We ran MACE-MPA-0+D3(BJ) (machine-learned potential) on the (100) surface of Ca3H2I4 [I4/mmm] (4.5 Å film) and found that its surface energy per unit area is 0.3 J m-2.
We ran PET-OMAD-S (machine-learned potential) on the (001) face of tetragonal SnF2 (6.2 Å film) and found that its surface energy per unit area is 0.4 J m-2.
When the (11-20) face of K4PtNi [R-3m] (10.7 Å film) is calculated with PET-OMat-S (machine-learned potential), the surface energy per unit area is 0.2 J m-2.
When the (101) face of epsilon-TiH2 (12.6 Å film) is calculated with PBEsol, the surface energy per unit area is 1.5 J m-2.